Ru(CH2CHCH) adsorbate on Ru(0001) | rev-vdW-DF2 | shortest bond from adsorbate Ru to surface Ru 2.32 Å | nearest-neighbour C_ads–Ru_surf distance 2.02 Å | nearest-neighbour H_ads–Ru_surf distance 1.89 Å | longest carbon-hydrogen bond length in the adsorbate 1.19 Å | maximum C–C bond distance in the adsorbate 1.46 Å | adsorbate Ru–C bond length 2.07 Å